DFT results

- monoclinic SnGeSe2 in P21/m: DFT (LDA) (remark: doubtful: it includes the strain energy of another functional's geometry) energy relative to the P21/c order 8.893 meV/atom
- monoclinic PdIrHf2Si2 in P21/m: DFT-HSE06 (remark: doubtful: it includes the strain energy of another functional's geometry) energy relative to the P21/c order 12.15 meV/atom